| Formula | Space group | System | Theory | Remark | Surface formation energy [J m-2] |
|---|---|---|---|---|---|
| orthorhombic LiMg2Ag2(001) surface | #63 | - | r2SCAN meta-GGA | - | 0.88 |
| Sc4Ni3Al16 | P4/mmm | (102) surface, no spin | r2SCAN meta-GGA | - | 1.50 |
| monoclinic BaPd2S4(001) surface | #11 | - | r2SCAN meta-GGA | - | 0.61 |
| tetragonal BiZr2O2(102) surface | #139 | - | r2SCAN+rVV10 | - | 1.29 |
| LaPd5 | P6/mmm | (10-13) surface | DFT (PBEsol) | - | 1.70 |
| permingeatite (Cu3SbSe4) | - | (110) facet | r2SCAN+rVV10 | - | 0.45 |
| triclinic SrNi2(PO4)2(01-1) surface | #2 | - | r2SCAN+U | - | 0.57 |
| Cd2Ge2As3P | C2 | (10-1) surface | r2SCAN meta-GGA | - | 0.73 |
| tetragonal KInSe2(211) surface | #122 | - | r2SCAN meta-GGA | - | 0.39 |
| orthorhombic ZrMnSi2(110) surface | #71 | - | r2SCAN meta-GGA | - | 1.87 |
| CaLaGa3S7 | Cmm2 | (100) surface | r2SCAN+rVV10 | perhaps lowered by a distortion | 0.69 |
| monoclinic BiS2(001) surface | #12 | - | r2SCAN+D4 | - | 0.27 |